Calculated properties

When an O atom (bonded to 4 In; 2.70 Å from the defect) at interstitial H (charge -1; as H on metal; nearest metals In at 1.8 Å, In at 2.6 Å, In at 2.9 Å, In at 3.0 Å and In at 3.1 Å) in amorphous InGaZnO_x (In/Ga/Zn molar ratio 10/1/1) is calculated with DFT-r2SCAN (remark: such values missed their lab check; a learned potential made the glass; the structure isn't a minimum in HSE06; usually not the lowest form at this charge), the C_Q(¹⁷O) is 1.11 MHz and the η (EFG) is 0.78. When an O atom (bonded to 4 Ga; 3.63 Å from the defect) at an O vacancy (charge 0; the missing O was bonded to 3 Ga; nearest metals Ga at 1.7 Å, Ga at 1.7 Å, Ga at 2.1 Å, Ga at 3.1 Å and Ga at 3.2 Å) in amorphous Ga2O3 is calculated with DFT-r2SCAN (remark: such values missed their lab check; a learned potential made the glass; the sign means little, as η is near 1), the C_Q(¹⁷O) is -2.28 MHz and the η (EFG) is 0.98. We ran DFT-r2SCAN on an O atom (bonded to 2 In and 2 Zn; 3.18 Å from the defect) at an O vacancy holding two H (charge +2; as one H on metal and a hydroxyl; the missing O was bonded to 2 In and 2 Zn; nearest metals Zn at 2.2 Å, In at 2.2 Å, Zn at 2.3 Å, In at 2.6 Å and In at 2.9 Å) in amorphous ternary oxide containing indium and zinc in a mole ratio of 2 to 1 (remark: such values missed their lab check; a learned potential made the glass; includes a lasting rearrangement of the glass) and found that its C_Q(¹⁷O) is 1.44 MHz and its η (EFG) is 0.66. When an O atom (bonded to 1 Ga and 2 Zn; 3.88 Å from the defect) at interstitial H (charge +1; as a hydroxyl; nearest metals Zn at 2.5 Å, Ga at 2.5 Å, Ga at 2.5 Å, Ga at 2.6 Å and Zn at 2.8 Å) in amorphous ternary oxide containing gallium and zinc in a mole ratio of 1 to 1 is calculated with HSE06 on r²SCAN geometries (remark: such values missed their lab check; a learned potential made the glass; includes a lasting rearrangement of the glass), the C_Q(¹⁷O) is 5.52 MHz. When an O atom (bonded to 1 In and 2 Ga; 3.32 Å from the defect) at interstitial H (charge +1; as a hydroxyl; nearest metals Ga at 2.4 Å, Zn at 2.5 Å, Ga at 3.1 Å, Ga at 3.2 Å and Ga at 3.3 Å) in amorphous InGaZnO_x (In/Ga/Zn molar ratio 1/4/1) is calculated with DFT-r2SCAN (remark: such values missed their lab check; a learned potential made the glass; includes a lasting rearrangement of the glass), the C_Q(¹⁷O) is 4.91 MHz and the η (EFG) is 0.09. When an O atom (bonded to 3 In and 1 Zn; 3.59 Å from the defect) at an O vacancy (charge +2; the missing O was bonded to 1 In, 1 Ga and 2 Zn; nearest metals In at 2.2 Å, Zn at 2.3 Å, Ga at 2.5 Å, Zn at 2.6 Å and In at 3.6 Å) in amorphous InGaZnO_x (In/Ga/Zn molar ratio 3/2/1) is calculated with LAK on r²SCAN geometries (remark: such values missed their lab check; a learned potential made the glass; includes a lasting rearrangement of the glass), the C_Q(¹⁷O) is 2.45 MHz. When an O atom (bonded to 1 In and 2 Ga; 2.96 Å from the defect) at interstitial H (charge -1; as H on metal; nearest metals Ga at 1.5 Å, Ga at 2.3 Å, Ga at 2.9 Å, Ga at 3.3 Å and In at 3.4 Å) in amorphous ternary oxide containing indium and gallium in a mole ratio of 1 to 5 is calculated with HSE06 on r²SCAN geometries (remark: such values missed their lab check; a learned potential made the glass; usually not the lowest form at this charge), the C_Q(¹⁷O) is 6.33 MHz. We ran HSE06 on r²SCAN geometries on an O atom (bonded to 3 In; 2.73 Å from the defect) at interstitial H (charge -1; as a hydroxyl; nearest metals In at 2.4 Å, In at 2.5 Å, In at 2.7 Å, In at 2.9 Å and In at 2.9 Å) in amorphous In2O3 (remark: such values missed their lab check; a learned potential made the glass; it may ionize in a larger cell; metals trap two of the electrons, and in HSE06 such forms are almost never as stable as charge +1; includes a lasting rearrangement of the glass) and found that its C_Q(¹⁷O) is 4.44 MHz. We ran r²SCAN with semicore states on an O atom (bonded to 4 In at 2.11 to 2.22 Å) in amorphous ternary oxide containing indium and gallium in a mole ratio of 2 to 1 (pristine, quenched model 5) (remark: such values missed their lab check; a learned potential made the glass) and found that its C_Q(¹⁷O) is -1.38 MHz. When an O atom (bonded to 2 Ga and 2 Zn; 2.98 Å from the defect) at an O vacancy holding one H (charge +1; as H on metal; the missing O was bonded to 2 Ga and 2 Zn; nearest metals Zn at 1.8 Å, Ga at 1.9 Å, Ga at 2.4 Å, Zn at 2.4 Å and Ga at 3.5 Å) in amorphous In-Ga-Zn oxide (In:Ga:Zn = 1:3:6) is calculated with HSE06 on r²SCAN geometries (remark: such values missed their lab check; a learned potential made the glass), the C_Q(¹⁷O) is -2.13 MHz. We ran LAK on r²SCAN geometries on an O atom (of a hydroxyl; neighbours Ga at 1.89 Å (which has 4 O), Zn at 2.10 Å (3 O), Zn at 2.44 Å (5 O); H at 0.995 Å; 1.0 Å from the defect) at an O vacancy holding two H (charge +2; as one H on metal and a hydroxyl; the missing O was bonded to 4 Zn; nearest metals Zn at 1.9 Å, Zn at 2.0 Å, Zn at 2.4 Å, Zn at 2.7 Å and Zn at 3.5 Å) in amorphous Ga-Zn oxide (Ga:Zn = 1:5) (remark: such values missed their lab check; a learned potential made the glass) and found that its C_Q(¹⁷O) is -5.25 MHz and its η (EFG) is 0.62. We ran HSE06 on r²SCAN geometries on an O atom (bonded to 1 In and 3 Zn; 2.70 Å from the defect) at interstitial H (charge +1; as a hydroxyl; nearest metals Zn at 2.2 Å, Zn at 2.4 Å, Zn at 2.4 Å, Zn at 2.7 Å and In at 2.7 Å) in amorphous ternary oxide containing indium and zinc in a mole ratio of 1 to 5 (remark: such values missed their lab check; a learned potential made the glass; includes a lasting rearrangement of the glass) and found that its C_Q(¹⁷O) is -3.27 MHz. We ran r²SCAN with semicore states on an O atom (bonded to 1 In and 2 Zn at 1.91 to 1.99 Å) in amorphous In-Ga-Zn oxide (In:Ga:Zn = 2:1:2) (defect-free, quenched sample 6) (remark: such values missed their lab check; a learned potential made the glass) and found that its C_Q(¹⁷O) is 5.19 MHz. When an O atom (bonded to 1 In and 2 Ga; 3.42 Å from the defect) at an O vacancy (charge 0; the missing O was bonded to 2 In and 1 Ga; nearest metals In at 1.8 Å, Ga at 1.8 Å, In at 2.5 Å, Ga at 3.6 Å and Ga at 3.6 Å) in amorphous ternary oxide containing indium and gallium in a mole ratio of 1 to 2 is calculated with DFT-r2SCAN (remark: such values missed their lab check; a learned potential made the glass), the C_Q(¹⁷O) is 4.15 MHz and the η (EFG) is 0.34. When an O atom (bonded to 3 In and 1 Zn; 2.31 Å from the defect) at interstitial H (charge -1; as H on metal; nearest metals In at 1.8 Å, In at 2.2 Å, In at 2.8 Å, In at 3.0 Å and In at 3.3 Å) in amorphous In-Zn oxide (In:Zn = 5:1) is calculated with LAK on r²SCAN geometries (remark: such values missed their lab check; a learned potential made the glass; the structure isn't a minimum in HSE06; usually not the lowest form at this charge), the C_Q(¹⁷O) is 4.21 MHz. When an O atom (bonded to 2 Ga and 1 Zn; 2.74 Å from the defect) at an O vacancy holding one H (charge -1; as H on metal; the missing O was bonded to 3 In; nearest metals In at 1.8 Å, In at 2.3 Å, In at 2.5 Å, Zn at 2.9 Å and Ga at 3.0 Å) in amorphous In-Ga-Zn oxide (In:Ga:Zn = 2:3:1) is calculated with LAK on r²SCAN geometries (remark: such values missed their lab check; a learned potential made the glass; metals trap two of the electrons, and in HSE06 such forms are almost never as stable as charge +1), the C_Q(¹⁷O) is 4.45 MHz. When an O atom (bonded to 2 Ga and 1 Zn; 3.42 Å from the defect) at an O vacancy with one H 2.2 Å away (charge -1; as H on metal; the missing O was bonded to 2 Ga and 1 Zn; the metals nearest to the vacant site are Ga at 1.2 Å, Zn at 1.9 Å, Ga at 2.4 Å, Ga at 2.7 Å and Zn at 3.1 Å) in amorphous ternary oxide containing gallium and zinc in a mole ratio of 2 to 1 is calculated with LAK on r²SCAN geometries (remark: such values missed their lab check; a learned potential made the glass; metals trap two of the electrons), the C_Q(¹⁷O) is 5.86 MHz. When an O atom (bonded to 1 In, 1 Ga and 2 Zn at 1.86 to 2.15 Å) in amorphous InGaZnO_x (In/Ga/Zn molar ratio 1/2/1) (pristine, quenched model 5) is calculated with LAK on r²SCAN geometries (remark: such values missed their lab check; a learned potential made the glass), the C_Q(¹⁷O) is -2.82 MHz. When an O atom (bonded to 3 In; 3.99 Å from the defect) at interstitial H (charge -1; as H on metal; nearest metals Zn at 1.7 Å, In at 1.9 Å, Zn at 2.6 Å, In at 3.2 Å and In at 3.3 Å) in amorphous InGaZnO_x (In/Ga/Zn molar ratio 5/1/3) is calculated with DFT-r2SCAN (remark: such values missed their lab check; a learned potential made the glass; usually not the lowest form at this charge; includes a lasting rearrangement of the glass), the C_Q(¹⁷O) is 4.03 MHz and the η (EFG) is 0.26. We ran HSE06 on r²SCAN geometries on an O atom (bonded to 4 In; 3.82 Å from the defect) at interstitial H (charge -1; as a hydroxyl; nearest metals In at 2.5 Å, In at 2.5 Å, In at 2.6 Å, In at 2.8 Å and In at 3.2 Å) in amorphous In-Ga oxide (In:Ga = 3:1) (remark: such values missed their lab check; a learned potential made the glass; metals trap two of the electrons, and in HSE06 such forms are almost never as stable as charge +1; includes a lasting rearrangement of the glass) and found that its C_Q(¹⁷O) is -3.76 MHz. We ran HSE06 on r²SCAN geometries on an O atom (bonded to 1 Ga and 3 Zn; to 1 Ga and 2 Zn without the defect; 3.58 Å from the defect) at interstitial H (charge -1; as a hydroxyl; nearest metals Ga at 2.4 Å, Zn at 2.5 Å, Zn at 2.5 Å, Zn at 2.7 Å and Zn at 2.7 Å) in amorphous Ga-Zn oxide (Ga:Zn = 1:2) (remark: such values missed their lab check; a learned potential made the glass; metals trap two of the electrons, and in HSE06 such forms are almost never as stable as charge +1; includes a lasting rearrangement of the glass) and found that its C_Q(¹⁷O) is -3.23 MHz. We ran LAK on r²SCAN geometries on an O atom (bonded to 3 Ga at 1.83 to 1.98 Å) (the higher in coupling of 2 such) in amorphous ternary oxide containing gallium and zinc in a mole ratio of 5 to 1 (pristine, quenched model 7) (remark: such values missed their lab check; a learned potential made the glass) and found that its C_Q(¹⁷O) is 4.91 MHz. We ran HSE06 on r²SCAN geometries on an O atom (neighbours In at 2.05 Å (which has 4 O), In at 2.15 Å (5 O), In at 2.27 Å (5 O); 2.35 Å from the defect) at an O vacancy (charge +2; the missing O was bonded to 2 In and 2 Zn; nearest metals Zn at 2.2 Å, In at 2.5 Å, Zn at 2.6 Å, In at 2.6 Å and Zn at 3.3 Å) in amorphous ternary oxide containing indium and zinc in a mole ratio of 1 to 2 (remark: such values missed their lab check; a learned potential made the glass) and found that its C_Q(¹⁷O) is 5.85 MHz and its η (EFG) is 0.14. When an O atom (bonded to 3 In and 1 Ga; 2.73 Å from the defect) at an O vacancy with one H 2.0 Å away (charge -1; as H on metal; the missing O was bonded to 3 In; the metals nearest to the vacant site are In at 1.7 Å, In at 1.7 Å, In at 2.2 Å, Ga at 3.6 Å and Ga at 3.6 Å) in amorphous InGaZnO_x (In/Ga/Zn molar ratio 3/1/2) is calculated with HSE06 on r²SCAN geometries (remark: such values missed their lab check; a learned potential made the glass; metals trap two of the electrons, and in HSE06 such forms are almost never as stable as charge +1), the C_Q(¹⁷O) is -3.06 MHz.